r2SCAN gives an O atom (bonded to 2 Ga and 1 Zn; to 2 Ga and 2 Zn without the defect; 3.70 Å from the defect) at an O vacancy (charge 0; the missing O was bonded to 1 In, 1 Ga and 2 Zn; nearest metals Zn at 1.5 Å, Ga at 2.0 Å, Zn at 2.3 Å, In at 2.9 Å and Ga at 3.3 Å) in InGaZnO$_{4}$ in the amorphous phase (remark: such values missed their lab check; a learned potential made the glass) a ¹⁷O quadrupolar coupling constant C_Q of 2.48 MHz and an asymmetry parameter of the nuclear quadrupole interaction of 0.80. transition-state theory on rev-vdW-DF2//r2SCAN+rVV10 gives the reaction O-H* + Si(nBu)(OH)3 → O-Si(nBu)(OH)2* + H2O (Si(nBu)(OH)3 = butyltrihydroxysilane) on non-crystalline SiO$_{2}$ with 4.1 surface OH groups per square nanometer (1.45 nm² periodic slab, gas held at 10 Pa) (remark: this method missed its lab check on sticking probabilities; one patch of a glass that a learned potential made; the slab has a lower form; with estimated vibrations) a log10 of net reaction events per site per second at 150 °C, disregarding competing reactions of -3.0, a log10 of net reaction events per site per second at 250 °C, disregarding competing reactions of -3.2, a log10 of net reaction events per site per second at 350 °C, disregarding competing reactions of -3.3 and a log10 of net reaction events per site per second at 450 °C, disregarding competing reactions of -3.4.